Simulation summary

- the gas-phase dissociative ionization e⁻ + PCl2(OtBu) → PCl2⁺ + OtBu + 2 e⁻: r²SCAN-D4//ωB97X-D3(BJ) (remark: not checked against measurements) thermochemical threshold energy at 0 K 12.11 eV
- substrate-free HfO2 film with a thickness of 12 cation layers, cut parallel to the (101) plane of the polar Pca21 crystal, polarization along the c axis, (1×2) surface cell, 1 O²⁻ added to the positive side and 1 removed from the negative side per 73 Å²: PBEsol on r²SCAN+rVV10 geometries (remark: not checked against measurements) surface energy (mean of both faces) 1.78 J/m², energy relative to the bulk monoclinic (P21/c) phase 397.6 meV per cation, energy of the crystal that it was cut from relative to the bulk monoclinic (P21/c) phase 60.0 meV per cation, energy change from the bare film (per pair of charges put on the faces, negative if favorable) -2.966 eV, vacuum level at the polarization's positive face minus that at its negative face 0.74 eV